Calculated properties

Crystal	Space group	Functional	Result
orthorhombic C<sub>11</sub>H<sub>16</sub>O<sub>3</sub>	C222<sub>1</sub>	r2SCAN+rVV10	CBM effective mass 14.00 mₑ
monoclinic Ba<sub>8</sub>In<sub>2</sub>Sn	C2/m	r2SCAN	shortest Ba–In bond length 3.53 Å; shortest Ba–Sn bond length 3.60 Å
orthorhombic ThNi	Pnma	r2SCAN	Im ε<sub>inter</sub> at ħω = 0.5 eV 112; Im ε<sub>inter</sub> at ħω = 0.75 eV 79; Im ε<sub>inter</sub> at ħω = 1 eV 61; Im ε<sub>inter</sub> at ħω = 1.25 eV 45; Im ε<sub>inter</sub> at ħω = 1.5 eV 34; Im ε<sub>inter</sub> at ħω = 2 eV 23
monoclinic FeNb<sub>3</sub>Se<sub>8</sub>S<sub>2</sub>	Pm	r2SCAN+rVV10	formation enthalpy -0.78 eV/atom
LiBi2PdO6	R3	HSE06	computed smallest direct band-gap energy E<sub>g</sub>,dir 1.22 eV; computed E<sub>g</sub> (with SOC) 1.12 eV
monoclinic CaTeO<sub>4</sub> (calcium tellurate)	P2<sub>1</sub>/c	r2SCAN	EFG tensor eigenvalue V<sub>zz</sub> for Ca 6.21 ×10²¹ V/m²; EFG asymmetry parameter η at the Ca site 0.65; unsigned quadrupole coupling constant (QCC) of Ca 6.12 MHz; Ca NQR frequency ν<sub>NQR</sub> (highest line) 1.25 MHz; EFG tensor eigenvalue V<sub>zz</sub> for Te -29.2 ×10²¹ V/m²; EFG asymmetry parameter η at the Te site 0.10
monoclinic Ba<sub>5</sub>Sr<sub>4</sub>In<sub>4</sub>	Cm	r2SCAN	formation enthalpy -0.40 eV/atom
monoclinic PdAu<sub>2</sub>Ga<sub>4</sub>	C2/m	r2SCAN	elastic stiffness C46 10.2 GPa
BiNpO4(OH)2	P-1	r2SCAN + SOC	valence-band spin splitting Δ<sub>v</sub> 0.00 meV; valence-band spin-splitting strength α<sub>v</sub> 0.00 eV Å; energy separation of the spin-split conduction bands 0.00 meV; CB spin-splitting coefficient α 0.00 eV Å
tetragonal SrHg<sub>2</sub>F<sub>8</sub>	I422	r2SCAN	energy above the hull (EAH) 16 meV per atom; cohesive energy E<sub>c</sub> 2.95 eV/atom; density 5.82 g/cc; E<sub>form</sub> (SOC) -2.075 eV/atom
HfAl2Ge	I4/mmm	r2SCAN	optical dielectric constant (real part, 633 nm) 14; imaginary dielectric function ε<sub>2</sub>(633 nm) 32
orthorhombic lutetium chromite	-	r2SCAN+U	elastic stiffness C11 391 GPa; elastic stiffness C12 144 GPa; elastic stiffness C13 169 GPa; elastic stiffness C22 338 GPa; elastic stiffness C23 124 GPa; elastic stiffness C33 335 GPa
trigonal AgZn<sub>7</sub>Ga<sub>4</sub>	P-3m1	r2SCAN	average Ag Bader charge -0.19 e; average Zn Bader charge 0.07 e; average Ga Bader charge -0.07 e
hexagonal MoPd<sub>3</sub>Pt<sub>3</sub>	P6<sub>3</sub>/m	r2SCAN	average Mo Bader charge 1.27 e; average Pd Bader charge -0.02 e; average Pt Bader charge -0.41 e
trigonal PaPuMoO<sub>6</sub>	P-31c	r2SCAN+U	formation enthalpy -3.17 eV/atom
monoclinic PdRhTe	P2<sub>1</sub>/m	r2SCAN	DOS at the Fermi level (SOC included) 0.59 per eV per atom
orthorhombic Y<sub>2</sub>Au<sub>3</sub>Zn	Fmmm	r2SCAN	wavelength of the dip in reflectivity 400 nm; dip reflectivity R<sub>dip</sub> 30 %
Mn2FeO4	C2/m	r2SCAN+U	unscreened plasma frequency 1.23 eV; rms band velocity at the Fermi level 1.39 ×10⁵ m/s; resistivity–mean free path product (ρλ) 49.8 ×10⁻¹⁶ Ω m²; smallest intraband plasma frequency 0.46 eV; maximum plasma frequency 1.93 eV; ρ<sub>0λ</sub> along the best axis 21.6 ×10⁻¹⁶ Ω m²
Mg3InGa7	Cmcm	r2SCAN	reflectivity for light of wavelength 450 nm 78 %; reflectivity for light of wavelength 550 nm 74 %; reflectivity for light of wavelength 633 nm 74 %; reflectivity for light of wavelength 650 nm 74 %
monoclinic TlIn<sub>5</sub>S<sub>6</sub>	P2<sub>1</sub>/m	r2SCAN+rVV10	energy above the hull (EAH) 0.0 meV per atom; cohesive energy E<sub>c</sub> 3.55 eV/atom; density 5.36 g/cc; E<sub>form</sub> (SOC) -0.695 eV/atom
LiRa2AlS4	P21/m	r2SCAN+rVV10	EFG tensor eigenvalue V<sub>zz</sub> for Li -0.086 ×10²¹ V/m²; EFG asymmetry parameter η at the Li site 0.34; unsigned quadrupole coupling constant (QCC) of Li 0.083 MHz; Li NQR frequency ν<sub>NQR</sub> (highest line) 0.042 MHz; EFG tensor eigenvalue V<sub>zz</sub> for Al 0.33 ×10²¹ V/m²; EFG asymmetry parameter η at the Al site 0.87
monoclinic TlFeScCl<sub>6</sub>	C2	r2SCAN+U+rVV10 shifted to the HSE06 gap	n(589 nm) at 20° from the a axis 1.90; index of refraction along b at a wavelength of 589 nm 1.90; 589 nm refractive index for polarization 20° off the c-axis 1.92
tetragonal MnNi<sub>2</sub>PdN	P4/mmm	r2SCAN	unsigned quadrupole coupling constant (QCC) of Ni 11.5 MHz; Ni NQR frequency ν<sub>NQR</sub> (highest line) 6.03 MHz; EFG tensor eigenvalue V<sub>zz</sub> for N -1.59 ×10²¹ V/m²; EFG asymmetry parameter η at the N site 0.00; unsigned quadrupole coupling constant (QCC) of N 0.787 MHz; N NQR frequency ν<sub>NQR</sub> (highest line) 0.590 MHz
HfZrTiNb	P4mm	r2SCAN	elastic stiffness C11 171 GPa; elastic stiffness C12 77.0 GPa; elastic stiffness C13 92.5 GPa; elastic stiffness C33 141 GPa; elastic stiffness C44 39.0 GPa; elastic stiffness C66 41.3 GPa
orthorhombic Ce<sub>2</sub>HfNbN<sub>5</sub>	Cmc2<sub>1</sub>	HSE06	largest absolute integrated magnetization in any Ce atomic sphere 0.91 μ_B
orthorhombic Nb<sub>6</sub>Mo<sub>5</sub>Ge	Immm	r2SCAN	shortest Nb–Mo bond length 2.75 Å; shortest Nb–Ge bond length 2.82 Å
monoclinic C<sub>6</sub>H<sub>3</sub>Cl<sub>2</sub>OTl	P2<sub>1</sub>/c	r2SCAN+rVV10 shifted to the HSE06 gap	zero-frequency electronic refractive index 1.94; high-frequency dielectric constant ε<sub>∞</sub> 3.76; refractive index at 589 nm 2.01; birefringence in the long-wavelength limit 0.364; double refraction for 589 nm light 0.409; Abbe number (ν<sub>d</sub>) 18
Mg5MnRh6	Cmmm	r2SCAN	shortest Mn–Rh bond length 2.62 Å; shortest Mg–Rh bond length 2.64 Å
trigonal AgCoRhF<sub>6</sub>	P312	r2SCAN+U	B<sub>0</sub> 57 GPa
tetragonal CeNiPN	P4/nmm	HSE06	largest absolute integrated magnetization in any Ce atomic sphere 0.90 μ_B
triclinic C<sub>22</sub>H<sub>44</sub>N<sub>2</sub>O<sub>4</sub>	P-1	r2SCAN + SOC	r2SCAN band gap with spin-orbit coupling 5.84 eV
rhombohedral Ce<sub>2</sub>Ir<sub>5</sub>B<sub>2</sub>	R-3m	r2SCAN	σ<sub>abs</sub>/V for a small spherical nanoparticle in water at λ = 400–700 nm 10 μm²/μm³; σ<sub>abs</sub>/V for a small spherical nanoparticle in water at λ = 700–1350 nm 3.0 μm²/μm³